DFT results

Task: estimate the RPBE//r²SCAN+rVV10 result for the removal of one surface atom as SiF2(g) on initially bare Si(100), with buckled dimers (p(2×2)), after adsorbing 3.4 F per nm² (1.18 nm² cell) (remark: not checked against measurements; an upper bound).
Answer: E_removal (easiest site found, any ligands from the surface) 3.75 eV